DFT results

Within rev-vdW-DF2, CH3CH(CH3)OH/Ru(0001) precovered with hfac at a density of 1.3 nm⁻² (1.59 nm² cell, hfac: hexafluoroacetylacetonate) is found to have a smallest bond length between O of the adsorbate and Ru of the surface of 2.15 Å, a longest intra-adsorbate C-C bond length of 1.52 Å and a C-O bond length of the adsorbed species of 1.47 Å.